Simulation summary

Q: What does AM05 give for Zr$_2$ZnAl (I4/mmm, tetragonal)?
A: The ΔH$_f$ is -0.4 eV/atom.